First-principles data

compound, symmetry, system, method, calculated band gap [eV]
Ag1 Cu4 Dy1, F4̄3m, "(111) biaxial strain, ε = -2%", HSE06, 0.00
Mo1 N2 Ta3, P3̄m1, "P3̄m1 site ordering, fraction of unlike pairs = 12%", r²SCAN, 0.00
Ag7 Cu1, P4/mmm, "(110) biaxial strain, ε = +2%", PBEsol, 0.00
Nb1 S8 Sn2 Ti1, P3m1, -, PBEsol+DMFT, 0.00
O5 V4, I4/m, -, r²SCAN, 0.00
As2 Ge3 Sb1, C2/m, "(001) biaxial strain, ε = -1.5%", HSEsol, 0.49
Al2 Ba1 O6 Pb1, R3̄, -, B1WC, 4.15
F3 O1 Pt1, C2/m, lattice parameters set to NiOF₃ values, rVV10, 0.00
Ru3Co3Ni, I4mm, -1.5% biaxial strain in the (001) plane, PBEsol, 0.00
Be1 Na2 P2 Pb1, P3m1, "(0001)-plane biaxial strain: -3%, cell clamped out of plane", HSE06, 0.51
ε-Au₃In, -, "(001) biaxial strain, ε = +1.5%", PBEsol, 0.00
C1 W2 Zn1, R3̄m, -, HSEsol+SOC, 0.00
C₈H₆S₂, P2₁/c, "+1.5% strain along the [001] axis, no transverse cell relaxation", DD-r2SCANH, 4.78
Ag1 Al4 Ba2 Mg1, C2/m, [010] axis strained uniaxially by +1.6%, HSE06, 0.00
Al3 B3 N3 P2 Sb1, P31m, "(0001)-plane biaxial strain: +1.5%, cell clamped out of plane", evGW0@PBEsol, 1.33
Au2 Ni1 Pd3, P4/mmm, lattice parameters set to Pd₃NiCu₂ values, PBEsol+SOC, 0.00
C₂H₆Zn, P2₁/c, at p = 2 GPa, HSE12, 5.70
Zn8Sn, I4/mmm, -, HSE06, 0.00
Ag2 Au1 Bi1 Sn1, P3m1, -, r2SCAN+rVV10, 0.00
Nb6 Ni1 W5, Immm, -, HSE06, 0.00
YSc3O6, R-3, -, PBEsol, 4.15
Ag1 Au2 In2 Sn1, R3m, -, r2SCAN+D3(BJ), 0.00
C₂₆H₁₇I₂NO₄, P1̄, -, HSE06+D3(BJ), 3.89
Ba1 Gd2 Ni1 O5, Immm, -, r²SCAN, 1.35